Simulation summary

* AlLu$_{2}$LaO$_{6}$ in Pmn2$_{1}$: MACE-MPA-0 (machine-learned potential) volume 13.3 Å³ per atom
* cubic perovskite AlBiO3 in Pm-3m: PBE volume 10.9 Å³ per atom